Calculated properties

At the DFT-r2SCAN level, a neutral scandium vacancy in YScAuAg in F-43m (32-atom cell, from the pure elements) shows a formation enthalpy of 1.42 eV. At the DFT-PBEsol level, a neutral tantalum vacancy (14-fold site) in Ta4Cu3 in P6/mmm (28-atom cell, Cu-rich) shows a formation enthalpy of 2.37 eV. According to r2SCAN+rVV10, neutral nitrogen on the sulfur site in NiC2N2S2 in C2/m (42-atom cell, from the pure elements) has a formation enthalpy of 1.88 eV. At the DFT (LDA) level, a neutral indium self-interstitial in InGaSSe in C2/m (24-atom cell, from the pure elements) (remark: doubtful: it includes the strain energy of another functional's geometry) shows a formation enthalpy of 1.60 eV. According to DFT-HSE06, a neutral palladium vacancy in Pt5Pd3 in R-3m (32-atom cell, Pd-rich) (remark: doubtful: it includes the strain energy of another functional's geometry) has a formation enthalpy of 0.81 eV. At the r2SCAN+D3(BJ) level, a neutral V vacancy in VMo6 in R-3m (28-atom cell, Mo-rich) (remark: doubtful) shows a formation enthalpy of 3.58 eV. According to optB88-vdW, a neutral Cd interstitial in CdHgZn6Te8 in Cm (32-atom cell, from the pure elements) (remark: doubtful: it includes the strain energy of another functional's geometry) has a formation enthalpy of 0.83 eV. At the DFT (LDA) level, a neutral Zr vacancy (site 2 of 2) in Zr4InC2Se in P-6m2 (32-atom cell, from the pure elements) (remark: doubtful: it includes the strain energy of another functional's geometry) shows a formation enthalpy of 5.72 eV.